Computed values

r2SCAN predicts that the (101) surface of LuTiSi (lutetium titanium silicide) in P4/nmm (outermost layer half a plane of Si, subsurface Ti) has a work function of 4.6 eV. r2SCAN predicts that the (100) surface of La4Ga6O15 in Ima2 (ending in half a plane of O over La2Ga2O5, from the bulk band edges) has an ionization potential of 6.5 eV. r2SCAN with HSE06 band edges predicts that V on La's site in La4Si2O7Se3 in I41/amd (site 16h at 0 0.01 0.33) has a zero phonon line (electron capture at charge 0) of 2.28 eV, a relaxation energy (electron capture at charge 0) of 0.67 eV, a mean phonon energy (electron capture at charge 0) of 43 meV, a lower bound on the Huang Rhys factor (electron capture at charge 0) of 15.6, a classical barrier to nonradiative capture (electron capture at charge 0) of 0.98 eV and an emission peak if radiative (electron capture at charge 0) of 1.62 eV. r2SCAN with HSE06 band edges gives Sb on Te's site in ScAlTeO6 in P-31c (in the growth that favours it most) (remark: further charges may be stable) a formation energy with Fermi level in mid gap of 0.46 eV. r2SCAN+U predicts that the (10-14) surface of Y3Mn2Sb3O14 in R-3m (ending in half a plane of O over 2 O and YMn2Sb, from the bulk band edges) has an electron affinity of 3.3 eV. HSE06 gives Ar migration by the interstitial mechanism in SnO2 (rutile, charge 0) (remark: this method missed its lab check) a migration barrier (along [0 0 1]) of 0.21 eV. r2SCAN+rVV10 predicts that a random solid solution of CdGe(As₀.₁₀₄P₀.₈₉₆)₂ in I4̄2d has a formation energy of -0.2 eV/atom. r2SCAN+rVV10 with HSE06 band edges predicts that a Mg dopant on a Ga site (Mg(Ga)) in K₆Na₃GaSb₄ (potassium sodium gallium antimonide) in P6₃/mmc (remark: further charges may be stable) has a unpaired electrons (charge 0) of 1 and a unpaired electrons (charge -1) of 0.00. r2SCAN+rVV10 with HSE06 band edges gives an As vacancy (V(As)) in K₂AgAs₃Se₆ in P2₁/c (at (0.39, 0.17, 0.51), Wyckoff 4e, for the growth condition that minimizes the defect's E_f) (remark: further charges may be stable) a formation energy with Fermi level at valence band top (charge +1) of 0.18 eV, a formation energy with Fermi level at valence band top (charge 0) of 1.08 eV, a formation energy with Fermi level at valence band top (charge -1) of 1.80 eV and a formation energy with Fermi level at valence band top (charge -3) of 4.55 eV. r2SCAN gives the (010) orthorhombic perovskite BiInO₃ surface in Pna2₁ (outermost layer O, subsurface O and O, from the bulk band edges) an electron affinity of 2.7 eV. r2SCAN+rVV10 with HSE06 band edges gives a Cs vacancy (V(Cs)) in CsCuS₄ (cesium copper sulfide) in P2₁2₁2₁ (in the growth limit that most favours this defect) (remark: further charges may be stable) a formation energy with Fermi level in mid gap of 0.51 eV. HSE06 predicts that a S dopant on an O site adjacent to an Al dopant on a Hf site (S(O)–Al(Hf)) in monoclinic HfO₂ in P2₁/c (remark: a level of Al_Hf–S_O may be missing; shallow levels aren't counted) has a lowest stable charge of -1 e. r2SCAN gives the (101̄0) surface of Ho-V-Sn compound HoV₆Sn₆ in P6/mmm (outermost layer 2 Sn, subsurface 4 V) a work function of 4.3 eV. r2SCAN predicts that the (001) surface of Co-Zn-Ga compound Co₃ZnGa₂ in P4/mmm (outermost layer Co, subsurface Ga) has a work function of 4.5 eV. r2SCAN+rVV10 gives the (110) surface of K₂AuSb (potassium gold antimonide) in Cmcm (outermost layer half a plane of K, subsurface Sb) a tensile surface stress averaged over directions of -0.1 N/m. r2SCAN with HSE06 band edges gives Mo on Ba's site in tetragonal BaTiO3 in P4mm (in the growth that favours it most) (remark: further charges may be stable; By its imaginary polar vibration the perfect crystal would distort at 0 K, and these numbers are for the undistorted form) a formation energy with Fermi level at valence band top (charge +4) of -6.86 eV, a formation energy with Fermi level at valence band top (charge +3) of -4.97 eV and a formation energy with Fermi level at valence band top (charge +2) of -2.98 eV. HSE06 predicts that Ga interstitial migration in bixbyite In₂O₃ (+3 charge state) has a migration barrier (in all three dimensions) of 1.16 eV. HSE06 gives W on Nb's site in Ba2TmNbO6 in Fm-3m (remark: 4f levels left out) a transition level above valence band (+1/0) of 3.66 eV, a transition level below conduction band (+1/0) of 0.83 eV, a transition level above valence band (0/-1) of 4.19 eV and a transition level below conduction band (0/-1) of 0.31 eV. r2SCAN+rVV10 predicts that the (101̄) AgSeS₂O₈ surface in C2/m (outermost layer O, subsurface 2 O, from the bulk band edges) has an ionization potential of 7.2 eV. r2SCAN gives the (110) rutile IrO₂ surface (outermost layer O, subsurface Ir₂O₂) a surface energy of 1.8 J/m2. r2SCAN predicts that the (100) surface of Mg-Au-Zn compound Mg₂Au₃Zn in P4/mmm (outermost layer 3 Au, subsurface Mg₂Zn) has a work function of 4.8 eV. r2SCAN with HSE06 band edges predicts that an Al vacancy (V(Al)) in rhombohedral Al₄C₃ (multiplicity 6, Wyckoff letter c, fractional position 0, 0, 0.29) has a transition level above valence band (-2/-3) of 1.67 eV and a transition level below conduction band (-2/-3) of 0.49 eV. r2SCAN predicts that the (100) surface of U-Au-Al compound UAu₂Al in Pnma (outermost layer 2 Au, subsurface Al) has a tensile surface stress averaged over directions of 1.6 N/m. r2SCAN+rVV10 gives the (100) surface of K-Sn-Bi compound K₂SnBi in Pbcm (outermost layer Sn, subsurface K) a surface energy of 0.4 J/m2. r2SCAN with HSE06 band edges gives a Li dopant on a Ca site (Li(Ca)) in gittinsite (CaZrSi₂O₇) (remark: further charges may be stable) a transition level above valence band (0/-1) of 1.49 eV and a transition level below conduction band (0/-1) of 5.11 eV. r2SCAN+rVV10 with HSE06 band edges gives an In dopant on a Cd site (In(Cd)) in Cu₂CdSiTe₂Se₂ in Fmm2 a transition level above valence band (+1/0) of 1.03 eV, a transition level below conduction band (+1/0) of 0.15 eV, a transition level above valence band (0/-1) of 1.12 eV and a transition level below conduction band (0/-1) of 0.06 eV. HSE06 predicts that W migration by the interstitial mechanism in InGaZnO4 (ordered crystalline, charge +4) (remark: In r2SCAN a form with the displaced host atom further from the guest, or the host further rearranged, lies up to 0.8 eV below the lowest compact form; this method missed its lab check) has a migration barrier (along [0 1 0]) of 1.15 eV. r2SCAN predicts that the (100) surface of Ni-Zr-Sn compound Ni₂ZrSn in Fm3̄m (outermost layer ZrSn, subsurface 2 Ni) has a work function of 3.5 eV. r2SCAN predicts that a neutral Se vacancy (V(Se)) in ordered SrCd₀.₅Zn₀.₅OSe in P3m1 (1b site (1/3, 2/3, 0.81), Se-rich conditions) has a formation energy of 2.3 eV. r2SCAN with HSE06 band edges gives a Cr dopant on a Sc site (Cr(Sc)) in orthorhombic perovskite ScAlO₃ (in the growth limit that most favours this defect) a formation energy with Fermi level at valence band top (charge +3) of -1.98 eV, a formation energy with Fermi level at valence band top (charge +2) of -1.44 eV, a formation energy with Fermi level at valence band top (charge +1) of -0.63 eV, a formation energy with Fermi level at valence band top (charge 0) of 0.96 eV, a formation energy with Fermi level at valence band top (charge -1) of 5.26 eV and a formation energy with Fermi level at valence band top (charge -2) of 11.21 eV. r2SCAN gives the (001) surface of CuBe₂GaSe₄ (copper beryllium gallium selenide) in I4̄2m (outermost layer half a plane of Be, subsurface 2 Se) an outer atoms move out from slab middle (Be) of -1.22 Å. HSE06 gives the (001) CuInGeSe₄ surface in I4̄ (outermost layer 2 Se, subsurface CuIn, from the bulk band edges) an electron affinity of 4.2 eV.